| formula | space group | theory | formation energy [eV/atom] |
|---|---|---|---|
| LiFe7Co16Sn7P | I4mm | r²SCAN | -0.1 |
| Cs2AcF5 | Pnma | r²SCAN | -3.7 |